Calculated properties

At the DFT-HSE06 level, an Se-substituted N dangling bond with two Si back-bonds near the Si$_{3}$N$_{4}$/polar GaN interfaces (interface 1 between GaN (Ga face, (0001)) and amorphous Si$_{3}$N$_{4}$, 5.4 Å into the Si$_{3}$N$_{4}$) (remark: one site in one model; shallow levels aren't counted; the defect moves or rebonds away from this site) shows a stable charge with the Fermi level at the VBM of GaN of 2 e and a stable charge with the Fermi level at the CBM of GaN of 0.00 e.

At the r2SCAN with semicore states level, an O atom (bonded to 4 In at 2.14 to 2.21 Å) in am-In$_{2}$O$_{3}$ (no defects, quench #7) (remark: such values missed their lab check; a learned potential made the glass) shows a quadrupole coupling C_Q of ¹⁷O of 1.49 MHz.

At the r2SCAN with semicore states level, an O atom (bonded to 3 Ga at 1.87 to 1.93 Å) in indium gallium oxide (amorphous, 1 In per 2 Ga) (no defects, quench #4) (remark: such values missed their lab check; a learned potential made the glass) shows a quadrupole coupling C_Q of ¹⁷O of 4.99 MHz.

According to harmonic transition-state theory on RPBE//rev-vdW-DF2, CH$_{3}$CH* → CH$_{2}$CH* + H* on Al/Cu-terminated η2-CuAl(001) (axes b < c < a) has a log10 of the forward rate constant in s⁻¹ (200 °C) of 0.9, a log10 of the forward rate constant in s⁻¹ (300 °C) of 3.0, a log10 of the forward rate constant in s⁻¹ (400 °C) of 4.5 and a log10 of the backward rate constant in s⁻¹ (300 °C, per site at unit coverages) of 7.2.

According to DFT-r2SCAN, an O atom (bonded to 1 In, 1 Ga and 1 Zn; 3.92 Å from the defect) at an O vacancy (charge 0; the missing O was bonded to 2 In, 1 Ga and 1 Zn; nearest metals Zn at 1.7 Å, Ga at 2.0 Å, In at 2.4 Å, In at 2.6 Å and Ga at 3.2 Å) in amorphous In-Ga-Zn oxide (In:Ga:Zn = 4:1:1) (remark: such values missed their lab check; a learned potential made the glass) has a quadrupole coupling C_Q of ¹⁷O of 4.85 MHz and a field-gradient asymmetry η of 0.65.

At the CCSD(T)//ωB97X-D3(BJ) level, gaseous Fe(CO)5 (name: pentacarbonyliron) (remark: not checked against measurements) shows a vertical ionization energy of 8.61 eV.

According to r2SCAN+rVV10, InMe3 adsorbed on Ge(110), with one H on each top Ge atom (non-dissociative adsorption, θ = 0.74 nm⁻²) has a net Bader charge on the adsorbate of -0.05 e and a vacuum level shift on adsorption of 0.18 eV.

At the r2SCAN+rVV10 level, the reaction N-H* + SiH2Me2 → N-SiHMe2* + H2 (first ligand exchange) on β-Si$_{3}$N$_{4}$(0001) slab with 6.0 NH$_{2}$ and 6.0 NH surface sites per nm² (simulation box cross-sectional area: 1.50 nm2) shows a zero-point correction to the activation barrier (from the adsorbed state) of -0.12 eV, a zero-point correction to the transition-state energy (relative to the separated reactants) of -0.09 eV, a zero-point correction to the adsorption energy before reaction of 0.04 eV and a zero-point correction to the reaction energy (from the separated reactants to the separated products) of -0.19 eV.

According to r2SCAN+rVV10, the band of the Si-C stretch of CH3 bonded to Si (one mode per cell) at the reacting site before the step F* + SiMe3* → SiMe3F (earlier: SiMe3F dissociates at its bond to F) on bare Mo(110) (1.1 nm² cell) has a mean length of the stretching bonds of 1.894 Å and a Cartesian force constant between the bond's two atoms (along the bond) of 12.1 eV/Å².

According to HISS, Al on In's site near the interface of amorphous Al2O3 on amorphous In3GaZn2O8 (0.1 Å into the amorphous Al2O3 from interface 1, at a site bonded to 5 O, Fermi level at the VBM of amorphous In3GaZn2O8, against fcc Al and tetragonal In) (remark: one site in one model; a hybrid's energy for a metal is a doubtful reference; not checked against measurements) has a formation energy (charge +2) of -6.65 eV, a formation energy (charge +1) of -4.83 eV and a formation energy (charge 0) of -3.63 eV.

According to HSE06 on r2SCAN geometries, crystalline BP (F-43m) containing 3.12 O_P impurities per hundred P sites (1.3×10²¹ cm⁻³) (periodic doping, neutral charge state, lattice vectors held at pristine r2SCAN values, 3m symmetry at the dopant, SOC off) (remark: not checked against measurements) has a computed mean energy of the majority-spin impurity band in the gap (above the valence band edge) of 0.76 eV, a computed bottom of the majority-spin impurity band in the gap (above the valence band edge) of 0.62 eV, a computed top of the majority-spin impurity band in the gap (above the valence band edge) of 0.81 eV, a filling of the majority-spin impurity band in the gap of 100 %, a share on O of the majority-spin impurity band in the gap of 6 % and a share on O's neighbors of the majority-spin impurity band in the gap of 43 %.

According to TASK on r2SCAN geometries, the P63mc phase of GaN incorporating 2.7×10²¹ In atoms per cm³ in place of 6.25% of its Ga atoms (neutral dopants arranged periodically, fixed undoped r2SCAN cell, without spin-orbit interaction) (remark: not checked against measurements) has a dopant scattering potential for electrons (rms matrix element times cell volume, between states 0.61 Å⁻¹ apart and 1.21 eV from the band edge) of 45 eV Å³.